At the HSE06 + transition-state theory with r²SCAN prefactors level, oxygen vacancy in amorphous InGaZnO<sub>4</sub> (cooling rate 270 K/ps) (168-atom model no. 2) (remark: a learned potential made the glass; not checked against measurements; corrected for the glass's own relaxation) shows an activation energy of the defect's diffusivity at charge +2, 100 to 400 °C of 1.58 eV and a log D<sub>0</sub> (base 10, D<sub>0</sub> in cm²/s) from the Arrhenius relation D = D<sub>0</sub> exp(-E<sub>a</sub>/kT), q = +2, 100 to 400 °C of 0.8.